Computed values

Compound; Space group; System; Method; Result
monoclinic C1 Ge3 Hf1 Nb1 Si2; Cm, no. 8; -; HSE06; N(E) within ~0.2 eV of EF 0.258 states/eV per atom
cubic Au1 Mg1 Sb1; F-43m, no. 216; -; HSE06; N(E) within ~0.2 eV of EF 0.113 states/eV per atom
Ta4CoSi; I422; -; HSE03+SOC; N(E) within ~0.2 eV of EF 0.727 states/eV per atom
trigonal Au2 Ga2 Mg1 Sr1; P-3m1, no. 164; -; r²SCAN; "N(E) within ~0.2 eV of EF 0.319 states/eV per atom; free-carrier plasma energy averaged over all directions 5.593 eV; basal-plane Drude plasma energy ħω_p 6.676 eV; Drude plasma frequency for light polarized along c 2.168 eV; directionally averaged resistivity–mean free path product 14.99 10⁻¹⁶ Ω m²; ρ0λ within the basal plane 10.83 10⁻¹⁶ Ω m²"
tetragonal Ag1 As1 Ca1; I4/mmm, no. 139; -; OFR2; N(E) within ~0.2 eV of EF 0.427 states/eV per atom
trigonal S2 Se2 Ta1 W1; P3m1, no. 156; (0001) plane strained biaxially by +3%, remaining dimensions unchanged; LDA; N(E) within ~0.2 eV of EF 0.464 states/eV per atom
hexagonal Cu1 Fe3; P6_3/mmc, no. 194; -; PBEsol; "N(E) within ~0.2 eV of EF 0.981 states/eV per atom; spin polarisation in the vicinity of the Fermi level -1.39 %; maximum spin magnetic moment on a single atom 1.620 Bohr magnetons"
LaPd2Si; R-3m; on the lattice of LaPd2Ga; PBEsol; "N(E) within ~0.2 eV of EF 0.597 states/eV per atom; mean Fermi speed 5.065 10⁵ m/s"